Calculated properties

ordered Hf0.5Ti0.5Cu2Al [P-6m2] | PET-OMat-S (machine-learned potential) (remark: without LO-TO splitting) | highest optical phonon frequency at Γ: 333 1/cm
Li2AlCoO4 [P2/m] | PET-OMat-S (machine-learned potential) | bulk modulus B0: 135 GPa
CsCl-type RhAl | DFT-PBEsol | ρ: 8.211 g/cm^3 | average nearest-neighbor distance: 2.574 Å | a-axis lattice constant: 2.973 Å | mean distance between the aluminum site and the 8 closest atoms: 2.574 Å [observed: density = 8.1 g/cm³ (X-ray), a = 2.99 Å (CsCl type)]
SrMg6Y [P4/mmm] | DFT (r2SCAN) | average volume per atom: 27.7 Å³/atom